Hf2ZrBi in P4/mmm / r²SCAN / ε_2^inter(0.5 eV): 28 / ε_2^inter(0.75 eV): 21 / ε_2^inter(1 eV): 30 / ε_2^inter(1.25 eV): 19 / ε_2^inter(1.5 eV): 18 / ε_2^inter(2 eV): 19
orthorhombic Pd-Au-In compound Pd6Au5In in Immm, no. 71 / r²SCAN / n(Pd 4d) per atom summed over filled states: 9.4 / normalized first moment of the occupied Pd 4d projected density of states about E_F: -2.21 eV / n(Au 5d) per atom summed over filled states: 9.7 / normalized first moment of the occupied Au 5d projected density of states about E_F: -3.91 eV / n(In 5s) per atom summed over filled states: 1.1 / normalized first moment of the occupied In 5s projected density of states about E_F: -6.26 eV
rhombohedral Ti-Mo compound TiMo4 in R-3m, no. 166 / r²SCAN / reflectivity at 450 nm: 60 % / reflectivity at 550 nm: 61 % / reflectivity at 633 nm: 61 % / reflectivity at 650 nm: 62 %
rhombohedral Y-Ga-Al compound Y2Ga3Al3 in R-3m, no. 166 / r²SCAN / n(Y 4d) per atom summed over filled states: 2.5 / normalized first moment of the occupied Y 4d projected density of states about E_F: -2.43 eV / n(Ga 4s) per atom summed over filled states: 1.1 / normalized first moment of the occupied Ga 4s projected density of states about E_F: -6.17 eV / n(Ga 4p) per atom summed over filled states: 2.0 / normalized first moment of the occupied Ga 4p projected density of states about E_F: -3.21 eV
orthorhombic cesium protactinium molybdenum oxide CsPaMoO6 in Imma, no. 74 / r²SCAN / n(Cs 5p) per atom summed over filled states: 5.9 / occupied Cs 5p band centre relative to the VBM: -6.78 eV / n(Pa 6d) per atom summed over filled states: 1.6 / occupied Pa 6d band centre relative to the VBM: -3.00 eV / n(Pa 5f) per atom summed over filled states: 1.5 / occupied Pa 5f band centre relative to the VBM: -1.77 eV
monoclinic erbium platinum fluoride ErPtF7 in P2_1/c, no. 14 / r²SCAN / bulk-to-shear modulus ratio: 1.73 / v_l: 4.03 km s⁻¹ / transverse speed of sound: 2.30 km s⁻¹ / average sound velocity: 2.56 km s⁻¹ / characteristic Debye temperature Θ: 319 K / κ_min: 0.84 W/m-K
Ag3Sc2SnSe6 in C2/m / r²SCAN / ⟨V_Bader⟩(Ag): 19.5 Å^3 / ⟨V_Bader⟩(Sc): 11.1 Å^3 / ⟨V_Bader⟩(Sn): 19.6 Å^3 / ⟨V_Bader⟩(Se): 28.3 Å^3
orthorhombic scandium indium sulfide Sc3InS in Pnma, no. 62 / r²SCAN / ⟨q_Bader⟩(Sc): 1.34 e / ⟨q_Bader⟩(In): -2.20 e / ⟨q_Bader⟩(S): -1.82 e